Simulation summary

clean (1̄11)-oriented monoclinic ZrO₂ surface, surface O atom (bonded to 2 Zr, and to C of the adsorbate; level with the adsorbate-free surface's top heavy atom) beside intact adsorbed EtCOOH, θ = 0.75 nm⁻² by r2SCAN+rVV10 (remark: at best metastable, as a reacted form is lower; a bond of the surface opens) -> length of the shortest oxygen–zirconium bond 2.17 angstrom, longest O-Zr bond distance 2.21 angstrom, O–C bond length to the adsorbate 1.42 angstrom